Calculated properties

crystal; symmetry; system; theory; remark; result
c-Si; -; Sn–C complex (Sn_Si–C_i), total spin moment of 0 μB in the 0 charge state and 1 μB in the -1 charge state; HISS; this method missed its lab check; "transition level above valence band (0/-1) 1.30 eV; transition level below conduction band (0/-1) 0.12 eV"
α-cristobalite SiO2(101) with 4.9 single silanols per nm²; -; reaction O-H* + ZrBr4 → O-ZrBr3* + HBr (first ligand exchange), 1.63 nm² cell; transition-state theory on HSE06-D3(BJ)//r2SCAN+rVV10 with a ωB97M-V cluster correction; r2SCAN+rVV10 missed its lab check on barriers; "log10 of the rate of crossing the barrier in s⁻¹ (from the gas at 1 Torr, per free site, 300 °C) 3.8; log10 of the rate of crossing the barrier in s⁻¹ (from the gas at 1 Torr, per free site, 400 °C) 3.2; log10 of the rate constant of crossing the barrier in s⁻¹ (from the adsorbed state, 100 °C) 2.4; log10 of the rate constant of crossing the barrier in s⁻¹ (from the adsorbed state, 200 °C) 4.6; log10 of the rate constant of crossing the barrier in s⁻¹ (from the adsorbed state, 300 °C) 6.0; log10 of the rate constant of crossing the barrier in s⁻¹ (from the adsorbed state, 400 °C) 7.0"
4H-SiC; P63mc; interstitial B, 4H polytype, charge +3; r2SCAN + T-matrix; "not checked against measurements; the defect's scattering is probably a little low; a charged defect's resonance can depend on the cell's size"; lowest resonant phonon-scattering frequency (sharp or broad, from the scattering phase shifts) 10 THz
rock-salt PbSe; -; Ir-on-Pb substitution (Ir_Pb), chemical potentials referenced to the elemental phases; HSE06; "a hybrid suits this metal reservoir poorly; not checked against measurements"; "formation energy with Fermi level in mid gap 1.95 eV; most stable charge with Fermi level in mid gap 1 e; formation energy with Fermi level at valence band top (charge +1) 1.59 eV"
O vacancy with added N near the interface of orthorhombic Hf0.5Zr0.5O2(100) on amorphous Al2O3; -; 0.0 Å from interface 1 on the amorphous Al2O3 side; HSE06; "one site in one model; shallow levels aren't counted; includes a wider rearrangement of the stack; a more oxidized form may be more stable; its depth differs with its charge"; "stable charge with the Fermi level at the VBM of orthorhombic Hf0.5Zr0.5O2 5 e; stable charge with the Fermi level at the CBM of orthorhombic Hf0.5Zr0.5O2 -1 e"
ferroelectric orthorhombic HfO2; -; Mg–Ti complex (Mg_Hf–Ti_Hf), charge -1, spin 1/2, about C1 symmetry, nucleus: Mg with 7 O at 2.08 to 2.46 Å, part of the defect, 2.08 Å from the atom with the most spin; PBEsol on HSE06 geometries; "this charge is never the stable one; the electron may be partly the host's own"; "quadrupole coupling eQVzz/h of ²⁵Mg 9.21 MHz; net spin on the atom (in its Voronoi cell) -0.004 electrons"
the reaction NH3* → NH2* + H* on Mo(321) precovered with 2.4 (Cp) per nm²; -; 1.67 nm² cell; harmonic transition-state theory on r2SCAN+rVV10//rev-vdW-DF2; "the same calculation in rev-vdW-DF2 missed its lab check on clean surfaces' barriers; the layer rearranges into a lower form than its reference; the layer has a lower arrangement that the search missed"; log10 of the backward rate constant in s⁻¹ (300 °C, per site at unit coverages) -6.3
N2TaTi; I4_1/amd; one O atom captured by the Ti monovacancy, O next to 1 Ti and 2 Ta and 3 N, including the vacancy's formation, O taken from H2O with release of H2, removed Ti referred to the pure element; r2SCAN+rVV10 on rescaled r2SCAN geometries; "not checked against measurements; the real crystal is probably full of vacancies, unlike this ideal one"; "solution energy (without zero-point energy) 3.50 eV; solution energy (with zero-point energy from r2SCAN) 3.31 eV"
anatase TiO2 with 2 W_Ti + 1 Ti vacancy per 16 f.u.; -; minimum-energy configuration among those examined, no residual stress, sp. gr. C2, anatase parent-cell axes (a ≤ b), monodomain at constant strain and 0 K; r2SCAN+rVV10 with PBEsol's Born charges and ε∞; this method missed its lab check; "mean static permittivity 45.8; static permittivity along a 57.0; static permittivity along b 57.0; static permittivity along c 23.6"
amorphous GaZnO_x (Ga/Zn = 1/2); -; "H atom (neighbours Ga at 1.56 Å (which has 3 O); nearest O at 2.47 and 2.56 Å) at an O vacancy with one H 3.8 Å away (charge -1; as H on metal; the missing O was bonded to 2 Ga and 1 Zn; the metals nearest to the vacant site are Zn at 1.7 Å, Ga at 1.8 Å, Zn at 2.1 Å, Zn at 2.4 Å and Zn at 2.8 Å)"; r²SCAN; "such values missed their lab check, which had only other elements; a learned potential made the glass; metals trap two of the electrons, and in HSE06 such forms are almost never as stable as charge +1"; "quadrupole coupling C_Q of ²H 0.079 MHz; field-gradient asymmetry η 0.06"
interstitial Ir in amorphous CaMgSi2O6; -; net charge +1, Fermi energy at midgap, cell average over ground-state sites; r²SCAN; "not checked against measurements; a learned potential made the glass"; "solution energy (against bulk Ir) 3.82 eV; solution energy (against a free Ir atom) -3.28 eV"
reaction Ni(CO)* → Ni* + CO* on Ni-terminated δ-Ni2Si(100) (axes b < a < c) precovered with 5.7 CO per nm²; -; slab cell with a surface area of 1.05 nm²; optB88-vdW//rev-vdW-DF2; "the same calculation in rev-vdW-DF2 missed its lab check on clean surfaces' barriers; the surface itself rearranges; no saddle, and the path may rise further"; energy of the proposed path's top above the adsorbed reactant 0.82 eV
Al3Ru2; I4/mmm; Be-on-Ru substitution (Be_Ru); PBEsol on r2SCAN geometries; not checked against measurements; solution energy (against bulk Be and bulk Ru) 1.83 eV
clean Ir(111); -; "Br atom (bonded to Si, and to Ir of the surface; one of 3 alike) of intact adsorbed SiBr4, 0.98 nm⁻² coverage"; r2SCAN ΔSCF on r2SCAN+rVV10 geometries; "not checked against measurements; at best metastable, as a reacted form is lower"; "core-level Br 3d5/2 binding-energy shift (relative to Br bonded to Si in gaseous SiBr4, after adding the adsorbate-free surface's work function) -2.27 eV; initial-state part of the Br 3d5/2 shift (relative to Br bonded to Si in gaseous SiBr4, after adding the adsorbate-free surface's work function) 0.67 eV; final-state (screening) part of the Br 3d5/2 shift (relative to Br bonded to Si in gaseous SiBr4, after adding the adsorbate-free surface's work function) -2.94 eV"
a free-standing (100) film of 6 cation layers cut from non-polar orthorhombic (Pbcn) Hf0.5Zr0.5O2; -; indexed on a 4.9 × 5.7 × 5.2 Å cell, Hf and Zr in alternate planes, with 1 HF taken up on each face per 30 Å² cell; r2SCAN+rVV10; "not checked against measurements; the bare film is only metastable"; energy change from the bare film (per HF taken up, negative if favorable) -2.728 eV
hexagonal GaN; -; B–Li complex (B_Ga–Li_Ga), charge -1, C1 symmetry, local vibrational mode: the highest of 9; r²SCAN; may lie within the host's longitudinal optical band; "share of the mode's kinetic energy (on the defect's B) 0.47; share of the mode's kinetic energy (on an N 1.60 Å from the defect's B) 0.13; share of the mode's kinetic energy (on an N 1.66 Å from the defect's B) 0.08; share of the mode's kinetic energy (on an N 1.67 Å from the defect's B) 0.08; share of the mode's kinetic energy (on an N 1.65 Å from the defect's B) 0.07; angle of the motion from the c axis (for the defect's B) 67 degrees"
NTa; Fm-3m; self-supporting film (orientation (100), thickness 0.88 nm), conduction along [001] at 300 K, 4 atomic planes thick; RPBE on rescaled r2SCAN geometries; not checked against measurements; "ballistic conductance per width 14.4 G₀/nm; ballistic conductance per cross-sectional area 1.26 ×10¹⁵ S/m²; ratio to the bulk's ballistic conductance per area 0.866; ratio to the bulk's conductivity (at the same constant relaxation time) 0.807"
silicon nitride wet-etch step in which aqueous HF with H3PO4 breaks the Si-N bond of the model cluster Si(NHSiH3)2(NH2)-NH2; -; with 3 extra water molecules treated explicitly, 1 mol L⁻¹ preassembled etchant, via an associative pathway; LC-ωPBE-D3(BJ)/SMD//B3LYP-D4; this method missed its lab check; "Gibbs energy of the reactant complex relative to the separated reactants (25 °C) -13.8 kJ/mol; Gibbs energy of the first transition state relative to the separated reactants (Si-F forms, 25 °C) 1.8 kJ/mol; Gibbs energy of the intermediate relative to the separated reactants (adduct, 25 °C) -80.7 kJ/mol; Gibbs energy of the second transition state relative to the separated reactants (Si-N breaks, 25 °C) -35.8 kJ/mol; Gibbs energy of the product complex relative to the separated reactants (25 °C) -86.8 kJ/mol"
amorphous 10:1:1 indium-gallium-zinc oxide; -; O atom (bonded to 3 In at 2.01 to 2.19 Å), sample 6, generated by quenching, no defect introduced; r²SCAN; "such values missed their lab check; a learned potential made the glass"; "quadrupole coupling C_Q of ¹⁷O -3.59 MHz; field-gradient asymmetry η 0.70"
N2H4* → NH2NH* + H* on EtCp-precovered Rh(111) (1.9 EtCp/nm²); -; slab cell with a surface area of 1.57 nm²; r2SCAN+rVV10//rev-vdW-DF2; "not checked against measurements; the slab's lower magnetic state isn't used"; reaction energy (each species adsorbed separately) -0.41 eV
clean bixbyite In2O3(111) surface; -; "surface In atom (bonded to 5 O, and to Cl of the adsorbate; 1.0 Å below the adsorbate-free surface's top heavy atom; one of 2 alike) beside reacted TaCl5 (split into Cl4Ta (on In and O) and Cl (on In)), 0.56 nm⁻² coverage"; r2SCAN ΔSCF on r2SCAN+rVV10 geometries; "its lab check passed, but had no case like this; other products may be lower"; "core-level In 3d5/2 binding-energy shift (relative to the substrate's own line) 0.10 eV; initial-state part of the In 3d5/2 shift (relative to the substrate's own line) 0.04 eV; final-state (screening) part of the In 3d5/2 shift (relative to the substrate's own line) 0.06 eV"
HCOOH* → HCO* + OH* on PF3-precovered Ru(0001) (2.9 PF3/nm²); -; slab cell with a surface area of 1.02 nm²; harmonic transition-state theory on rev-vdW-DF2; "this method missed its lab check on clean surfaces' barriers; any barrier to entering the layer is left out"; log10 of the reaction probability per collision from the gas (300 °C, if the layer doesn't block it) -0.2
glassy GeS2; -; reaction Ge-S + H2S → Ge-SH + H-S of one molecule with one Ge-S bond, activated complex for one scissile bond (2.14 Å, chosen for a low TS), attacked Ge center bound to 3 S, leaving-group S to 2 Ge at 100° to the scissile bond; r2SCAN+rVV10; "a learned potential made the glass; the attacked bond doesn't fully break"; "imaginary wavenumber with the rest of the glass held still 962 cm-1; distance from the attacked Ge to the leaving S 2.31 Å; distance from the attacked Ge to the molecule's S 2.31 Å; distance from the molecule's S to the transferred H 1.69 Å; distance from the leaving S to the transferred H 1.66 Å"
initially unpassivated, dimerized diamond (100) in the symmetric (2×1) structure, after adsorbing 7.9 oxygen atoms per nm²; -; reaction 1/2 O2(g) → O(surface), 1.01 nm² slab cell; RPBE//r2SCAN+rVV10; "r2SCAN+rVV10 missed its lab check on metals; a rebuilt layer, which a real surface needn't reach; r2SCAN+rVV10's magnetism here may be an artefact"; mean reaction energy (from 4.0 per nm² up to this coverage) -2.51 eV
a 6-atom Ru cluster on bare monoclinic WO3(001); -; lowest form found, unreacted with the surface; HSE06+D3(BJ)//r2SCAN+rVV10; the same calculation in r2SCAN+rVV10 missed its lab check; "binding energy per atom against isolated adatoms (positive if bound) 0.82 eV; binding energy per atom against free atoms (positive if bound) 3.72 eV; energy to split into adsorbed clusters of 4 and 2 atoms 2.48 eV"
glassy SrTiO3; -; reaction Sr-O + H2 → Sr-H + H-O of one molecule with one Sr-O bond, one Sr–O bond (2.54 Å, chosen for a low saddle-point energy), Sr under attack 7-fold coordinated by O, leaving O shared by 1 Ti and 3 Sr at 100°, 104° and 146° to the bond; r2SCAN+rVV10; a learned potential made the glass; "calculated gap of the cell at Γ (before the molecule comes) 3.64 eV; calculated gap of the cell at Γ (with the molecule beside it, before it reacts) 3.66 eV"
(001)Si/SiO2 structure; -; "added P atom (bonded to 3 Si at 2.22 to 2.28 Å; 3.9 Å into the Si from the interface) at P on Si's site with added H (charge 0; 3.2 Å into the Si from the interface) in a stack"; r2SCAN ΔSCF on HSE06 geometries; "atoms' shifts narrowly missed their lab check; one small model of the interface"; core-level P 2p3/2 binding energy (from the valence band maximum of Si, calibrated to one measured line) 128.40 eV
thermal ALD of Cu on the (111) surface of Cu from Cu(P(CH3)3)(C5H5), then O2; -; doses: 10 Pa for 2 s then 100 Pa for 10 s, with 5 s purges; a mean-field microkinetic model on r2SCAN+rVV10//rev-vdW-DF2 (worse than guessing on published processes); "this model missed its lab check; the growth of metal is probably false, as such processes give oxides; the precursor already loosens a ligand as it lands; the model has no sink for the precursor's carbon, so any that stays limits growth; saturation is unsure, as dense layers rebuild the surface"; lowest temperature of the ALD window (scanned from 50 to 400 °C) 225 °C
zinc-blende GaAs; F-43m; O on As's site next to Se on As's site, charge +1, spin 1/2, about Cs symmetry, nucleus: As with 4 Ga at 2.44 to 2.46 Å, 2.46 Å from the atom with the most spin, mean of 2 alike; HSE06; this charge is never the stable one; "quadrupole coupling eQVzz/h of ⁷⁵As 26.9 MHz; field-gradient asymmetry η 0.43; net spin on the atom (in its Voronoi cell) 0.085 electrons; net s spin on the atom (in its PAW sphere) 0.005 electrons; net p spin on the atom (in its PAW sphere) 0.039 electrons; net d spin on the atom (in its PAW sphere) 0.002 electrons"
S on N's site with added H near the interface of Si3N4 on the polar faces of GaN; -; 3.9 Å into the GaN from interface 1, the Ga face, (0001), of GaN against Si3N4; HSE06; "one site in one model; a metastable level; this method missed its lab check"; "transition level above valence band of GaN (+2/+1) 3.21 eV; transition level above valence band of GaN (+1/0) 2.08 eV"
hydroxylated α-Al2O3(0001) termination with 15.3 μ-OH/nm²; -; Zn atom (bonded to 3 O of the surface) of the adsorbed product of the step O-H* + O-ZnEt* → (O)2Zn* + C2H6 (earlier: ZnEt2 binds at O-H and loses Et as C2H6), 0.73 nm⁻² coverage; r2SCAN ΔSCF on r2SCAN+rVV10 geometries; "not checked against measurements; the product may have lower forms"; "core-level Zn 2p3/2 binding-energy shift (relative to Zn bonded to 2 C in gaseous ZnEt2) -2.64 eV; initial-state part of the Zn 2p3/2 shift (relative to Zn bonded to 2 C in gaseous ZnEt2) -2.12 eV; final-state (screening) part of the Zn 2p3/2 shift (relative to Zn bonded to 2 C in gaseous ZnEt2) -0.52 eV"
Al(CH3)3* → Al(CH3)2* + CH3* on Cl-precovered, Al-terminated Al3Ta(110) (8.6 Cl/nm²); -; slab cell with a surface area of 1.4 nm²; harmonic transition-state theory on RPBE//rev-vdW-DF2; "the surface itself rearranges; the layer rearranges into a lower form than its reference; the layer has a lower arrangement that the search missed; counts from the reactant's rearranged layer; the top may be too high, as its layer is in a higher form than the reactant's; may include a further rebuilding of the surface; only an estimate, as no saddle converged; the reactant is unbound in this method, so this means little"; "log10 of the forward rate constant in s⁻¹ (200 °C) -0.3; log10 of the forward rate constant in s⁻¹ (300 °C) 1.7; log10 of the forward rate constant in s⁻¹ (400 °C) 3.1"